{"formula": "SnSi3C2Ge2", "sg": "No. 25", "case": "under biaxial strain of +2.4% in the (100) plane, other dimensions fixed", "xc": "PET-MAD-S 1.6 (machine-learned potential)", "remark": "doubtful: it relaxed to a cell whose proportions differ from the given one's by over 8%", "E(ε) − E(0) [meV atom⁻¹]": 14.33, "mean in-plane normal stress in the tension-positive convention [GPa]": 5.600}
{"formula": "MgZnCl4", "sg": "C2/m", "case": "+1.6% biaxial strain in the (100) plane, other dimensions held", "xc": "PBEsol+D3", "E(ε) − E(0) [meV atom⁻¹]": 3.568, "mean in-plane normal stress in the tension-positive convention [GPa]": 1.613}
{"formula": "Zn7S5Se2", "sg": "No. 119", "case": "[001], [100] shear strain component = +3.38%", "xc": "PET-OMAD-S+D3(BJ) (machine-learned potential)", "E(ε) − E(0) [meV atom⁻¹]": 3.067, "shear component of the stress tensor [GPa]": 1.495}
{"formula": "Ru2PS2Br", "sg": "P21", "case": "+2.25% biaxial strain in the (001) plane, other dimensions held", "xc": "DFT-LDA", "remark": "doubtful", "E(ε) − E(0) [meV atom⁻¹]": 19.70}
{"formula": "aluminum nitride", "sg": "No. 216", "case": "under biaxial strain of +2% in the (111) plane, other dimensions fixed", "xc": "DFT (PBEsol)", "E(ε) − E(0) [meV atom⁻¹]": 12.89, "mean in-plane normal stress in the tension-positive convention [GPa]": 9.608}
{"formula": "AuIn2Sn2", "sg": "Aea2", "case": "+4.5% biaxial strain in the (001) plane", "xc": "MACE-MPA-0 (machine-learned potential)", "E(ε) − E(0) [meV atom⁻¹]": 12.72, "mean in-plane normal stress in the tension-positive convention [GPa]": 1.669}
{"formula": "Mo2SSe3", "case": "sheet, +0.8% uniaxial strain along a shortest lattice vector", "xc": "DFT-LDA", "E(ε) − E(0) [meV atom⁻¹]": 0.717, "in-plane uniaxial stress (+ tensile, − compressive) [N/m]": 0.947}
{"formula": "Bi2Te3", "sg": "R-3m", "case": "+1.6% biaxial strain in the (0001) plane, other dimensions held", "xc": "r2SCAN+D3(BJ)-ATM+SOC", "E(ε) − E(0) [meV atom⁻¹]": 4.573, "mean in-plane normal stress in the tension-positive convention [GPa]": 1.263}
{"formula": "CaCdBr4", "sg": "No. 10", "case": "ε = +3% along [001], all other strain components zero", "xc": "PET-OMAD-S+D3(BJ) (machine-learned potential)", "E(ε) − E(0) [meV atom⁻¹]": 3.170, "σ_uniaxial (tensile > 0) [GPa]": 1.175}
{"formula": "ordered Sn0.125Si0.375Ge0.5", "sg": "No. 38", "case": "ε_[010] = +1.2%, uniaxial", "xc": "GFN1-xTB (tight binding)", "E(ε) − E(0) [meV atom⁻¹]": 0.937, "σ_uniaxial (tensile > 0) [GPa]": 1.028}
{"formula": "CdZnS2", "sg": "Cm", "case": "+0.5% uniaxial strain along [001]", "xc": "MACE-MPA-0 (machine-learned potential)", "E(ε) − E(0) [meV atom⁻¹]": 0.117, "σ_uniaxial (tensile > 0) [GPa]": 0.328}
{"formula": "PbSnSeTe", "sg": "No. 123", "case": "biaxially strained by -2% in the (001) plane", "xc": "vdW-DF2", "E(ε) − E(0) [meV atom⁻¹]": 9.055, "mean in-plane normal stress in the tension-positive convention [GPa]": -2.139}
{"formula": "PbSiGe2", "sg": "No. 156", "case": "biaxially strained by +0.8% in the (0001) plane", "xc": "PET-OMAD-S (machine-learned potential)", "E(ε) − E(0) [meV atom⁻¹]": 1.067, "mean in-plane normal stress in the tension-positive convention [GPa]": 0.812}
{"formula": "GeBiSbTe4", "case": "two-dimensional crystal, uniaxial strain ε_yy = +4%, y in-plane and ⊥ shortest lattice vector", "xc": "PET-MAD-S 1.6 (machine-learned potential)", "E(ε) − E(0) [meV atom⁻¹]": 7.739, "in-plane uniaxial stress (+ tensile, − compressive) [N/m]": 2.690}
{"formula": "ordered In0.75Ga0.25P", "sg": "No. 215", "case": "biaxially strained by -1.2% in the (111) plane", "xc": "SevenNet-l3i5 (machine-learned potential)", "E(ε) − E(0) [meV atom⁻¹]": 3.017, "mean in-plane normal stress in the tension-positive convention [GPa]": -1.622}
{"formula": "GaAl3P2As2", "sg": "Pm", "case": "+2.4% uniaxial strain along [001], other dimensions held", "xc": "GFN1-xTB (tight binding)", "E(ε) − E(0) [meV atom⁻¹]": 4.419, "σ_uniaxial (tensile > 0) [GPa]": 2.624}